compound  space group  system  theory  result  experimental value
B1 lanthanum antimonide  -  -  r²SCAN  calculated band gap E_g 0.00 eV  band gap = 0 eV (NaCl type, a metal, no gap)
Al₄PAs₃  Cm  (010) facet, 4.0 Å slab  GGA-PBE  IP 5.72 eV  -